Sc2SrTe4 in Pnma, no. 62 / r²SCANh / average volume per atom 31 Å^3/atom
MgGa2H2F6 in C2/m / the Bethe-Salpeter equation for an X-ray absorption spectrum (on r²SCAN's bands) / σ_abs at the first F K-edge XAS peak (BSE) 0.99 Mb
Ca5Si2N6 in C2/m, no. 12, (11-2) surface / DFT (r2SCAN) / γ_surf 1.0 J/m^2
ZnCa3Si2 in Pnma, no. 62 / DFT (r2SCAN) / total magnetic moment per atom 0.0 μB/atom
Cu2CaSiSe4 in I-42m, no. 121, (001) surface / DFT (r2SCAN) / valence band maximum below the vacuum level 5.3 eV
SnInLiO4 in Imma, no. 74, (110) surface / DFT (r2SCAN) / valence band maximum below the vacuum level 6.4 eV
Nb4Sr5O15 in P-3c1, no. 165, gap: HSE06 / MPB, on r²SCAN with the gap of HSE06 / shortest wavelength with anomalous dispersion in a waveguide 625 nm
Cd2Mg2TeSe3 in Cm, no. 8, temperature: 300 / r²SCAN+rVV10 / r2SCAN Boltzmann-transport lattice thermal conductivity κl along the best-conducting direction at 300 K 4.95 W/m·K / isotropic average of the lattice thermal conductivity tensor at 300 K without isotopic disorder (phonon Boltzmann equation, r2SCAN meta-GGA) 4.35 W/m·K / four-phonon contribution to the total scattering rate of heat-carrying phonons at 300 K (BTE, r2SCAN) 18.5 % / Λ at κ_cum/κL = 0.5 (r2SCAN phonon BTE, 300 K) 91.2 nm / κ_lat along the a axis at 300 K from the phonon Boltzmann equation in r2SCAN 3.60 W/m·K / r2SCAN lattice thermal conductivity κL in the b direction at 300 K from the phonon Boltzmann equation 4.95 W/m·K
Ag3Ga in P-6m2 / DFT (r2SCAN) / average volume per atom 17 Å^3/atom
Ba2CuScO4 in P4/mmm / AMSET without the carriers' screening of phonons (r²SCAN's bands fitted to HSE06's, with spin-orbit coupling) / electron mobility at 300 K (AMSET) 7 cm²/(V s) / peak n-type thermoelectric power factor S²σ at 300 K from AMSET 2.0 μW/(cm K²) / Seebeck coefficient calculated with AMSET at 300 K and an electron concentration of 10¹⁹ cm⁻³ -348 μV/K / maximum n-type thermoelectric figure of merit at 300 K for an assumed κL 0.06 / AMSET electron mobility along the second-best axis at 300 K 7 cm²/(V s) / Fröhlich scattering rate for electrons in the pristine material at 300 K 170.1 per ps
CoPSe in Pbca / HSE06 with spin-orbit coupling where it matters, at 300 K / hole density-of-states effective mass (HSE06) 1.14 m₀ / electron density-of-states effective mass (HSE06) 1.34 m₀
Al7Cr in Fm-3m, no. 225 / DFT (r2SCAN) / compression modulus 96 GPa